Calculated properties

Q: What does PBE+D3(BJ) give for a 2D sheet of TiSnS4 (P2/m) (layer count 1) (remark: doubtful: the gap is so narrow that the bands may be crossed or inverted)?
A: The calculated band gap is 0.03 eV.

Q: What does DFT-PBE give for a (100) surface slab of GaAlO3 (~12 Å thick, indexed on the ordered crystal's axes)?
A: The ionization potential is 6.81 eV.

Task: estimate the r²SCAN+SOC result for TiTaSi4 (Amm2) (remark: doubtful: it includes the strain energy of another functional's geometry).
Answer: formation energy -0.40 eV/atom

Q: What does PBE0 give for Hf3GeSi4O16 (P1) (remark: doubtful: it includes the strain energy of another functional's geometry)?
A: The energy of mixing from HfSiO4 and GeSiO4 in the P21 structure is -5.990 meV/atom.

Task: estimate the DFT-PBEsol result for a (110) surface slab of tin (Sn) (roughly 12 Å in thickness, outermost Sn sites occupied by Si).
Answer: mean distance to the nearest neighbour 2.816 Å, height between the outermost atoms 9.716 Å and distance from a replaced site to the nearest atom of the rest of the film 2.710 Å

Q: What does DFT-PBEsol give for the (11-20) wurtzite aluminum antimonide surface (6.5 Å slab)?
A: The electron affinity is 4.58 eV.
Experiment gives AlSb (zincblende, F-43m) an electron affinity of 3.65 eV.

Task: estimate the DFT-r2SCAN result for the (111) vacancy-ordered double perovskite rubidium hexachloropalladate surface (Fm-3m) (5.7 Å slab).
Answer: surface energy 0.10 J/m2

Task: estimate the DFT (LDA) result for the (0001) beta-germanium nitride surface (6.2 Å slab).
Answer: electron affinity 5.33 eV

Task: estimate the HSE06@PBE result for the (110) surface of PbGeSSe (Pmn21) (7.6 Å film).
Answer: electron affinity 3.40 eV

Q: What does r²SCAN+rVV10 give for the (0001) t-tellurium surface (15.9 Å slab)?
A: The work function is 4.52 eV.
Measurements on Te (hexagonal, P3121) find a work function of 4.95 eV.

Q: What does DFT-r2SCAN give for TaVSi4 (F222)?
A: The volume is 13.6 Å³/atom.

Task: estimate the DFT-r2SCAN result for Ba substituting for La in LaVGe3 (P63/mmc) (1 in 6).
Answer: density of states within about 0.4 eV of the Fermi level 0.432 states/eV per atom

Task: estimate the Stillinger-Weber (force field) result for a (110)-oriented surface of sphalerite (zinc sulfide) (15.2 Å slab).
Answer: surface energy 1.19 J/m2

Task: estimate the DFT (LDA) result for a Ge-for-B substitution in AlBSb2 (R3m) (1/7 substitution).
Answer: density of states within about 0.4 eV of the Fermi level 0.131 states/eV per atom

Q: What does DFT-PBEsol give for AlIn3PAs3 (Amm2)?
A: The volume is 26.1 Å³/atom.

Task: estimate the DFT-PBE result for the (110) NbNiSi surface (F-43m) (7.9 Å slab) (remark: doubtful: it includes the strain energy of another functional's geometry).
Answer: surface energy 1.70 J/m2

Q: What does DFT-PBEsol give for VCr3 (Fm-3m) (remark: doubtful)?
A: The energy of mixing from V and Cr in the Im-3m structure is -68.67 meV/atom.

Task: estimate the DFT-PBE result for the neutral C interstitial in rock salt indium nitride (supercell of 32 atoms).
Answer: density of states within about 0.4 eV of the Fermi level 0.128 states/eV per atom

Q: What does MACE-MPA-0+D3(BJ) (machine-learned potential) give for Al4AsP3O16 (I-4)?
A: The elastic constant C44 is 16.46 GPa, the highest zone-centre vibration of the computed cell is 1150 cm⁻¹, the energy of mixing from AlAsO4 and AlPO4 in the I-4 structure is 0.662 meV/atom, the Poisson's ratio (Hill average) is 0.109, the longitudinal speed of sound in a polycrystal is 4.439 km/s and the transverse speed of sound in a polycrystal is 2.941 km/s.

Task: estimate the SevenNet-0 (machine-learned potential) result for the (11-20) TaSi3C4 surface (P3m1) (4.7 Å slab).
Answer: surface energy 2.44 J/m2

Q: What does PBE0 give for sodium nitrate (NaNO3) (R32)?
A: The calculated widest gap near the Fermi level is 5.642 eV and the calculated gap between filled and empty levels is 5.642 eV.

Task: estimate the PET-MAD-S 1.6 (machine-learned potential) result for TaNbWC3 (I4mm).
Answer: volume 10.9 Å³/atom

Q: What does revPBE give for a neutral Hg vacancy (site 1 of 2) in CdHg2Se3 (P3m1) (supercell of 24 atoms)?
A: The largest spin moment on one atom is 0.003 μB.

Q: What does DFT-PBE give for In3Al2GaP3As3 (P31m)?
A: The hole mass (harmonic mean over directions) is 0.125 m_e, the shear modulus (Hill average) is 33.34 GPa, the Young's modulus (Hill average) is 84.59 GPa, the highest zone-centre vibration of the computed cell is 357.9 cm⁻¹, the energy of mixing from InGaPAs and InAlPAs in the P3m1 structure is 1.073 meV/atom and the Poisson's ratio (Hill average) is 0.269.